Ca2Ni2Zn [Immm] / rev-vdW-DF2 (remark: doubtful: it includes the strain energy of another functional's geometry) / E_form -0.3 eV atom⁻¹
Nb₂WMo₂S₁₀ [Cm, No. 8], nanosheet, 1-layer / rVV10 / E_form -0.9 eV atom⁻¹